crystal, space group, method, energy of the lowest non-ferromagnetic order relative to the ferromagnetic state [meV per magnetic atom]
monoclinic Fe7Pd3, No. 12, DFT (r2SCAN), 31